Q: What does rev-vdW-DF2 give for Mo3SeTe7W in P3m1?
A: The electron effective mass m* is 0.47 m₀.

Task: estimate the DFT (PBE) result for Bi2O6PbTi in R32 (external pressure of 6 GPa).
Answer: electron effective mass m* 3.21 m₀

Task: estimate the non-SCC DFTB+LJ (tight binding) result for h-boron nitride in P63/mmc (+0.8% strain applied along the [11-20] axis).
Answer: electron effective mass m* 0.58 m₀

Q: What does r2SCAN meta-GGA give for Cd2Pb6S3Se5 in Pm (remark: doubtful)?
A: The electron effective mass m* is 0.18 m₀.

Q: What does optB86b-vdW give for B7InN8 in Cmm2 (external pressure of 8 GPa)?
A: The electron effective mass m* is 0.74 m₀.

Q: What does LAK give for cubic perovskite calcium titanium trioxide?
A: The electron effective mass m* is 0.63 m₀.

Q: What does r²SCAN+rVV10 give for Sn3Ge4Si3 in Cm?
A: The electron effective mass m* is 0.14 m₀.

Q: What does DFT (PBEsol) give for ScAlO3 (scandium orthoaluminate) in I4/mcm?
A: The electron effective mass m* is 1.19 m₀.

Task: estimate the GLLB-SC result for Cd2MgSeTe2 in P3m1.
Answer: electron effective mass m* 0.13 m₀

Task: estimate the DFT (PBEsol) result for GeN4SiZn2 in P21 ((001) in-plane biaxial strain of +3%, no out-of-plane cell relaxation).
Answer: electron effective mass m* 0.23 m₀

Q: What does r²SCAN+rVV10 give for Ga2S2Te in I41md?
A: The electron effective mass m* is 0.39 m₀.

Task: estimate the PBE+D3(BJ) result for Mg7O8Zn in P2/m (external pressure of 1.5 GPa).
Answer: electron effective mass m* 0.34 m₀

Task: estimate the DFT-LDA result for Al3As2Sb in P3m1 (remark: doubtful).
Answer: electron effective mass m* 0.34 m₀

Task: estimate the optB88-vdW result for Ga6P5As in Cm.
Answer: electron effective mass m* 0.08 m₀

Task: estimate the mBJ result for Pb2ZrSnO6 in P4mm.
Answer: electron effective mass m* 0.41 m₀

Task: estimate the LDA (VWN) result for BiSbSe2Te in R3m (remark: doubtful: the gap is so narrow that the bands may be inverted).
Answer: electron effective mass m* 0.11 m₀